compound; symmetry; theory; mean atomic volume [Å³/atom]
HfGeSi2Se8; P3m1, no. 156; DFT-r2SCAN; 49.0
VWCN; P2/m, no. 10; DFT-r2SCAN; 9.5